Calculated properties

r2SCAN+rVV10 gives YMg$_2$SbN$_4$ [P2/c] a mass density of 5.62 g/cc, an energy above the convex hull of competing phases of 44 meV/atom and a cohesive energy per atom of 4.66 eV atom⁻¹.
r2SCAN+rVV10 gives MgSc$_2$ZrTe$_6$ [P$\bar{3}$1m] a mass density of 5.45 g/cc, an energy above the convex hull of competing phases of 23 meV/atom and a cohesive energy per atom of 4.35 eV atom⁻¹.
r2SCAN+rVV10 predicts that Ba6P2S3 [P-3m1] has a mass density of 4.31 g/cc, an energy above the convex hull of competing phases of 84 meV/atom and a cohesive energy per atom of 4.54 eV atom⁻¹.
DFT (r2SCAN) gives Mo$_4$GaC$_3$ [P6$_3$/mmc] a mass density of 8.42 g/cc, a cohesive energy per atom of 6.01 eV atom⁻¹ and a density of states at the Fermi energy of 0.454 per eV per atom.
DFT (r2SCAN) gives Ag$_2$SiF$_6$ (silver hexafluorosilicate) [C2/m] a mass density of 5.09 g/cc, an energy above the convex hull of competing phases of -45 meV/atom and a cohesive energy per atom of 4.21 eV atom⁻¹.
DFT (r2SCAN) predicts that MgMn2Cr2Te5 [P63/mmc] has a mass density of 5.98 g/cc, an energy above the convex hull of competing phases of 93 meV/atom, a cohesive energy per atom of 3.17 eV atom⁻¹ and a density of states at the Fermi energy of 0.37 per eV per atom.
DFT (PBEsol) gives Rb2Ti3InBi4 [R-3m] a mass density of 7.00 g/cc, an energy above the convex hull of competing phases of 3 meV/atom and a density of states at the Fermi energy of 0.78 per eV per atom.
DFT (r2SCAN) predicts that Mn$_4$CoBi$_2$ [I4/mcm] has a mass density of 8.69 g/cc, an energy above the convex hull of competing phases of 95 meV/atom, a cohesive energy per atom of 3.20 eV atom⁻¹ and a density of states at the Fermi energy of 0.35 per eV per atom.
DFT (r2SCAN) gives Na$_2$Sr$_2$CaSnO$_6$ [Fddd] a mass density of 4.71 g/cc, an energy above the convex hull of competing phases of 78 meV/atom and a cohesive energy per atom of 4.76 eV atom⁻¹.
DFT (r2SCAN) gives Fe3Co9Al4 [Pm-3m] a mass density of 7.34 g/cc, an energy above the convex hull of competing phases of 2 meV/atom, a cohesive energy per atom of 4.79 eV atom⁻¹ and a density of states at the Fermi energy of 0.18 per eV per atom.
r2SCAN+rVV10 predicts that Na$_2$Hf$_6$Ga$_3$N$_4$ [P3m1] has a mass density of 9.56 g/cc, an energy above the convex hull of competing phases of 127 meV/atom, a cohesive energy per atom of 5.85 eV atom⁻¹ and a density of states at the Fermi energy of 0.42 per eV per atom.
DFT (r2SCAN) gives CsTlGa$_2$S$_4$ [C2/c] a mass density of 4.55 g/cc, an energy above the convex hull of competing phases of -3 meV/atom and a cohesive energy per atom of 3.54 eV atom⁻¹.
DFT (r2SCAN) gives CoNi$_9$ [Cmc2$_1$] a mass density of 9.19 g/cc, an energy above the convex hull of competing phases of 39 meV/atom, a cohesive energy per atom of 4.63 eV atom⁻¹ and a density of states at the Fermi energy of 1.13 per eV per atom.
rev-vdW-DF2 gives Pt$_4$Br$_7$F$_9$ [P1] a mass density of 6.28 g/cc and an energy above the convex hull of competing phases of 46 meV/atom.
DFT (r2SCAN) predicts that SrPdIn2 [Cmcm] has a mass density of 7.12 g/cc, an energy above the convex hull of competing phases of -36 meV/atom, a cohesive energy per atom of 3.37 eV atom⁻¹ and a density of states at the Fermi energy of 0.40 per eV per atom.
DFT (r2SCAN) gives Mn$_2$FeGa$_2$Al [P4/nmm] a mass density of 6.73 g/cc, an energy above the convex hull of competing phases of 16 meV/atom, a cohesive energy per atom of 3.62 eV atom⁻¹ and a density of states at the Fermi energy of 0.56 per eV per atom.
r2SCAN+rVV10 predicts that Te$_2$S$_3$O$_{13}$ [C2] has a mass density of 3.58 g/cc, an energy above the convex hull of competing phases of 46 meV/atom and a cohesive energy per atom of 4.05 eV atom⁻¹.
r2SCAN+rVV10 gives GaAlN2 [P3m1] a mass density of 4.77 g/cc, an energy above the convex hull of competing phases of 8 meV/atom and a cohesive energy per atom of 5.28 eV atom⁻¹.
r2SCAN+rVV10 predicts that K$_2$AsP$_2$ [Fmmm] has a mass density of 2.47 g/cc, an energy above the convex hull of competing phases of 15 meV/atom and a cohesive energy per atom of 2.94 eV atom⁻¹.
Experiment gives UVO5 (Pbcm) a density of 6.71 g/cm³ (single crystal, X-ray diffraction). r2SCAN+U predicts that UVO$_5$ [Pbcm] has a mass density of 6.63 g/cc and an energy above the convex hull of competing phases of -13 meV/atom.
r2SCAN+rVV10 predicts that Ba$_2$Ge$_5$N$_8$ [Pmn2$_1$] has a mass density of 5.79 g/cc, an energy above the convex hull of competing phases of -30 meV/atom and a cohesive energy per atom of 4.78 eV atom⁻¹.
Experimentally, Sr2RuH6 (Fm-3m) has a density of 4.25 g/cm³ (fluorite-type metal lattice). DFT (r2SCAN) predicts that Sr$_2$RuH$_6$ [Fm$\bar{3}$m] has a mass density of 4.29 g/cc, an energy above the convex hull of competing phases of -260 meV/atom and a cohesive energy per atom of 3.36 eV atom⁻¹.
DFT (r2SCAN) gives Ti$_{12}$O$_{23}$ [C2/m] a mass density of 3.95 g/cc, an energy above the convex hull of competing phases of 9 meV/atom, a cohesive energy per atom of 6.76 eV atom⁻¹ and a density of states at the Fermi energy of 0.15 per eV per atom.
When MgGa2O4 (spinel, Fd-3m) is measured, the density is 5.298 g/cm³ (X-ray density). DFT (r2SCAN) gives MgGa$_2$O$_4$ (magnesium gallate) [Pnma] a mass density of 5.70 g/cc, an energy above the convex hull of competing phases of 128 meV/atom and a cohesive energy per atom of 4.92 eV atom⁻¹.